First-principles data

According to r2SCAN, an In vacancy near the interface of HfO2 on In-terminated InAs(001) (3.5 Å into the InAs from interface 2, the lower cation-terminated (001) face of InAs against HfO2, at a site bonded to 4 As) (remark: one site in one model; one charge is only metastable; a nearby site is lower; a lower state of another sort isn't counted; the same calculation in HSE06 missed its lab check) has a transition level above valence band of InAs (-2/-3) of 0.32 eV.